Calculated properties

Rb4NpSe5 (I4, tetragonal) by r2SCAN+rVV10 -> Vzz at the Rb nucleus 3.46 ×10²¹ V/m², Rb quadrupolar asymmetry parameter ηQ 0.49, absolute value of eQV_zz/h at the rubidium nucleus 11.2 MHz, highest zero-field quadrupole resonance frequency of the Rb nuclei 5.81 MHz
ordered RaSe0.8S0.2 (Immm, orthorhombic) by r2SCAN+rVV10 -> Vzz at the S nucleus 0.57 ×10²¹ V/m², S quadrupolar asymmetry parameter ηQ 0.78, absolute value of eQV_zz/h at the sulfur nucleus 0.963 MHz, highest zero-field quadrupole resonance frequency of the S nuclei 0.528 MHz
Ca8PtZn2 (Cm, monoclinic) by r²SCAN -> Vzz at the Zn nucleus 2.26 ×10²¹ V/m², Zn quadrupolar asymmetry parameter ηQ 0.68, absolute value of eQV_zz/h at the zinc nucleus 6.66 MHz, highest zero-field quadrupole resonance frequency of the Zn nuclei 1.86 MHz
Mg3Cu4Ga2 (C2/m, monoclinic) by r²SCAN -> Vzz at the Ga nucleus 12.0 ×10²¹ V/m², Ga quadrupolar asymmetry parameter ηQ 0.35, absolute value of eQV_zz/h at the gallium nucleus 49.4 MHz, highest zero-field quadrupole resonance frequency of the Ga nuclei 25.2 MHz
Na2YCl5 (Cmcm, orthorhombic) by r2SCAN+rVV10 -> Vzz at the Na nucleus -0.25 ×10²¹ V/m², Na quadrupolar asymmetry parameter ηQ 0.55, absolute value of eQV_zz/h at the sodium nucleus 0.626 MHz, highest zero-field quadrupole resonance frequency of the Na nuclei 0.329 MHz, Vzz at the Y nucleus 7.62 ×10²¹ V/m², Y quadrupolar asymmetry parameter ηQ 0.43
Mg2Rh2PdZn5 (P4/mbm, tetragonal) by r²SCAN -> Vzz at the Mg nucleus -3.29 ×10²¹ V/m², Mg quadrupolar asymmetry parameter ηQ 0.78, absolute value of eQV_zz/h at the magnesium nucleus 15.8 MHz, highest zero-field quadrupole resonance frequency of the Mg nuclei 4.35 MHz, Vzz at the Rh nucleus -3.93 ×10²¹ V/m², Rh quadrupolar asymmetry parameter ηQ 0.76
Cs3Tl3SrBr8 (R-3m, rhombohedral) by r2SCAN+rVV10 -> Vzz at the Sr nucleus 0.59 ×10²¹ V/m², Sr quadrupolar asymmetry parameter ηQ 0.00, absolute value of eQV_zz/h at the strontium nucleus 4.35 MHz, highest zero-field quadrupole resonance frequency of the Sr nuclei 0.725 MHz
YScCo2Ga (Imm2) by r²SCAN -> Vzz at the Co nucleus 1.32 ×10²¹ V/m², Co quadrupolar asymmetry parameter ηQ 0.88, absolute value of eQV_zz/h at the cobalt nucleus 13.4 MHz, highest zero-field quadrupole resonance frequency of the Co nuclei 2.63 MHz, Vzz at the Ga nucleus 9.09 ×10²¹ V/m², Ga quadrupolar asymmetry parameter ηQ 0.81
PaZrN3 (C2/m, monoclinic) by r²SCAN -> Vzz at the Pa nucleus 51.7 ×10²¹ V/m², Pa quadrupolar asymmetry parameter ηQ 0.16, Vzz at the Zr nucleus 9.78 ×10²¹ V/m², Zr quadrupolar asymmetry parameter ηQ 0.43, absolute value of eQV_zz/h at the zirconium nucleus 41.6 MHz, highest zero-field quadrupole resonance frequency of the Zr nuclei 12.1 MHz
Ni2PdSe2 (I4/mmm, tetragonal) by r²SCAN -> Vzz at the Ni nucleus 2.98 ×10²¹ V/m², Ni quadrupolar asymmetry parameter ηQ 0.54, absolute value of eQV_zz/h at the nickel nucleus 11.7 MHz, highest zero-field quadrupole resonance frequency of the Ni nuclei 6.11 MHz
AgAl (Pmmn) by r²SCAN -> Vzz at the Ag nucleus -1.50 ×10²¹ V/m², Ag quadrupolar asymmetry parameter ηQ 0.23, Vzz at the Al nucleus -0.96 ×10²¹ V/m², Al quadrupolar asymmetry parameter ηQ 0.41, absolute value of eQV_zz/h at the aluminum nucleus 3.41 MHz, highest zero-field quadrupole resonance frequency of the Al nuclei 0.992 MHz
RbNaCeBr6 (P-31c) by r2SCAN+rVV10 -> Vzz at the Rb nucleus 0.20 ×10²¹ V/m², Rb quadrupolar asymmetry parameter ηQ 0.00, absolute value of eQV_zz/h at the rubidium nucleus 0.661 MHz, highest zero-field quadrupole resonance frequency of the Rb nuclei 0.331 MHz, Vzz at the Na nucleus 0.03 ×10²¹ V/m², Na quadrupolar asymmetry parameter ηQ 0.00
Rb2SrMgI6 (R-3, rhombohedral) by r2SCAN+rVV10 -> Vzz at the Rb nucleus 1.98 ×10²¹ V/m², Rb quadrupolar asymmetry parameter ηQ 0.00, absolute value of eQV_zz/h at the rubidium nucleus 6.40 MHz, highest zero-field quadrupole resonance frequency of the Rb nuclei 3.20 MHz, Vzz at the Sr nucleus 1.51 ×10²¹ V/m², Sr quadrupolar asymmetry parameter ηQ 0.00
Ba9Bi3N2 (P-3m1) by r2SCAN+rVV10 -> Vzz at the N nucleus 0.32 ×10²¹ V/m², N quadrupolar asymmetry parameter ηQ 0.00, absolute value of eQV_zz/h at the nitrogen nucleus 0.158 MHz, highest zero-field quadrupole resonance frequency of the N nuclei 0.119 MHz
ordered KI0.375Br0.125Cl0.5 (R-3m, rhombohedral) by r2SCAN+rVV10 -> Vzz at the I nucleus 4.54 ×10²¹ V/m², I quadrupolar asymmetry parameter ηQ 0.46, absolute value of eQV_zz/h at the iodine nucleus 75.5 MHz, highest zero-field quadrupole resonance frequency of the I nuclei 21.8 MHz, Vzz at the Br nucleus 3.46 ×10²¹ V/m², Br quadrupolar asymmetry parameter ηQ 0.00
TlCu2Te2 (I4/mmm, tetragonal) by r²SCAN -> Vzz at the Te nucleus -7.00 ×10²¹ V/m², Te quadrupolar asymmetry parameter ηQ 0.00
RaZnPH (P3m1) by r²SCAN -> Vzz at the Ra nucleus 2.82 ×10²¹ V/m², Ra quadrupolar asymmetry parameter ηQ 0.00, Vzz at the Zn nucleus -0.63 ×10²¹ V/m², Zn quadrupolar asymmetry parameter ηQ 0.00, absolute value of eQV_zz/h at the zinc nucleus 1.84 MHz, highest zero-field quadrupole resonance frequency of the Zn nuclei 0.553 MHz
Ti3Bi (Pm-3n) by r²SCAN -> Vzz at the Ti nucleus -2.03 ×10²¹ V/m², Ti quadrupolar asymmetry parameter ηQ 0.00, absolute value of eQV_zz/h at the titanium nucleus 12.1 MHz, highest zero-field quadrupole resonance frequency of the Ti nuclei 2.60 MHz, Vzz at the Bi nucleus 0.00 ×10²¹ V/m²
C26H22N4O2 (P-1, triclinic) by r2SCAN+rVV10 -> Vzz at the O nucleus 14.6 ×10²¹ V/m², O quadrupolar asymmetry parameter ηQ 0.62, absolute value of eQV_zz/h at the oxygen nucleus 9.06 MHz, highest zero-field quadrupole resonance frequency of the O nuclei 2.55 MHz
Ta5Mo (C2/m, monoclinic) by r²SCAN -> Vzz at the Mo nucleus 1.98 ×10²¹ V/m², Mo quadrupolar asymmetry parameter ηQ 0.17, absolute value of eQV_zz/h at the molybdenum nucleus 1.05 MHz, highest zero-field quadrupole resonance frequency of the Mo nuclei 0.314 MHz
BaAu2Al3 (C2/m) by r²SCAN -> Vzz at the Ba nucleus -4.90 ×10²¹ V/m², Ba quadrupolar asymmetry parameter ηQ 0.59, absolute value of eQV_zz/h at the barium nucleus 28.0 MHz, highest zero-field quadrupole resonance frequency of the Ba nuclei 14.8 MHz
Ag6InBi (P-6m2, hexagonal) by r²SCAN -> Vzz at the In nucleus -0.52 ×10²¹ V/m², In quadrupolar asymmetry parameter ηQ 0.00, absolute value of eQV_zz/h at the indium nucleus 9.66 MHz, highest zero-field quadrupole resonance frequency of the In nuclei 1.61 MHz, Vzz at the Bi nucleus -15.1 ×10²¹ V/m², Bi quadrupolar asymmetry parameter ηQ 0.00
YTi2CoIr (I4mm) by r²SCAN -> Vzz at the Y nucleus 5.25 ×10²¹ V/m², Y quadrupolar asymmetry parameter ηQ 0.00, Vzz at the Ti nucleus 3.66 ×10²¹ V/m², Ti quadrupolar asymmetry parameter ηQ 0.03, absolute value of eQV_zz/h at the titanium nucleus 21.8 MHz, highest zero-field quadrupole resonance frequency of the Ti nuclei 4.68 MHz
ZrZn2Sn (P4/mmm, tetragonal) by r²SCAN -> Vzz at the Zr nucleus -3.69 ×10²¹ V/m², Zr quadrupolar asymmetry parameter ηQ 0.00, absolute value of eQV_zz/h at the zirconium nucleus 15.7 MHz, highest zero-field quadrupole resonance frequency of the Zr nuclei 4.71 MHz, Vzz at the Zn nucleus 4.90 ×10²¹ V/m², Zn quadrupolar asymmetry parameter ηQ 0.69